Computed values

Within WC, monoclinic CrTi<sub>2</sub>HfC<sub>2</sub>N<sub>2</sub> (Cm, #8) (superlattice, 2/2 stacking) is found to have a net magnetic moment of 0.25 μB per atom.

Cr2Ru3Rh3Zn4 (Pmmm) (1 + 1 superlattice) was studied in r2SCAN, where its net magnetic moment equals 0.37 μB per atom.

orthorhombic Gd<sub>2</sub>B<sub>3</sub>C<sub>2</sub> (Cmmm, #65) was studied in r2SCAN, where its net magnetic moment equals 2.06 μB per atom.

monoclinic LaGdTa<sub>2</sub>O<sub>8</sub> (P2, #3) (superlattice, 1/1 stacking) was studied in HSE06, where its net magnetic moment equals 0.58 μB per atom.

tetragonal CrFeIr<sub>6</sub> (P4/mmm, #123) (superlattice, 1/1 stacking) was studied in PBEsol, where its net magnetic moment equals 0.47 μB per atom.

A sheet of FeCl2 was studied in LDA, where its net magnetic moment equals 1.33 μB per atom.

VWO4 (P21/m) (4 + 4 superlattice) was studied in r2SCAN, where its net magnetic moment equals 0.24 μB per atom.

Within PBEsol, CoNiCuAl3 (Pmma) (2 + 2 superlattice) is found to have a net magnetic moment of 0.02 μB per atom.

monoclinic AgRuRh<sub>2</sub>Co<sub>2</sub> (Pm, #6) (superlattice, 2/2 stacking) was studied in PBEsol, where its net magnetic moment equals 0.66 μB per atom.

Within PBEsol, tetragonal Ir<sub>2</sub>Co<sub>2</sub>SiGe (P4mm, #99) (superlattice, 1/1 stacking) is found to have a net magnetic moment of 0.26 μB per atom.

TiFe2Al (P4/mmm) was studied in r2SCAN, where its net magnetic moment equals 0.16 μB per atom. When TiFe2Al (phase not stated) is measured, the saturation moment per atom is 0.0275 μB (4.2 K).

Within PBEsol+SOC, tetragonal Gd<sub>2</sub>MoO<sub>2</sub> (I4/mmm, #139) is found to have a net magnetic moment of 3.54 μB per atom.